HSE06@PBE gives the (11-20) surface of wurtzite ZnTe (P63mc) (8.6 Å film) a valence band maximum below the vacuum level of 5.83 eV. As measured, ZnTe (F-43m) has an ionisation energy of 5.79 eV.
LDA predicts that a neutral Sb vacancy (next to 1 Al and 3 Ga) in In2GaAl2Sb5 (Cm) (30-atom cell, from the pure elements) (remark: doubtful: it includes the strain energy of another functional's geometry) has a defect formation energy of 3.34 eV.
PBE+D3(BJ) gives the (11-20) surface of InB3P2Sb2 (R3m) (7.4 Å film) an E$_{vac}$ − E$_{CBM}$ of 4.25 eV.
PBE predicts that Pb$_{In}$ in corundum-type In$_2$O$_3$ (1 out of 12) has a unit-cell parameter a of 5.619 Å, a c of 14.85 Å, a doped-site bond distance d$_{avg}$, averaged over the 6 nearest neighbours of 2.336 Å and a lattice volume change on a per-atom basis of 1.961 %.